DFT results

With EAM (force field), we obtain for TiTaCo₆ in #187 an elastic constant C44 of 56.15 GPa, a Poisson's ratio from the Hill-averaged bulk and shear moduli of 0.348, an isotropic aggregate V_P of 5.259 km/s, a polycrystalline transverse sound velocity of 2.538 km/s and a θ_D from the mean sound velocity of 366.7 K.
With GGA-PBEsol, we obtain for CuAu-I ordered InGaAs2 in P-4m2 an elastic constant C44 of 42.23 GPa, a Poisson's ratio from the Hill-averaged bulk and shear moduli of 0.275, a Vickers hardness predicted by an empirical model of 4.890 GPa, an isotropic aggregate V_P of 4.370 km/s, a polycrystalline transverse sound velocity of 2.434 km/s and a θ_D from the mean sound velocity of 274.5 K.
Calculations on NbWAlC in #186 with MACE-MPA-0 (machine-learned potential) yield an elastic constant C44 of 119.6 GPa, a Poisson's ratio from the Hill-averaged bulk and shear moduli of 0.276, an isotropic aggregate V_P of 5.745 km/s, a polycrystalline transverse sound velocity of 3.197 km/s and a θ_D from the mean sound velocity of 441.8 K.
Calculations on rock-salt ScSb in #225 (at 1.5 GPa) with GGA-PBEsol yield an elastic constant C44 of 22.71 GPa, a Poisson's ratio from the Hill-averaged bulk and shear moduli of 0.287, an isotropic aggregate V_P of 4.741 km/s, a polycrystalline transverse sound velocity of 2.590 km/s and a θ_D from the mean sound velocity of 298.1 K.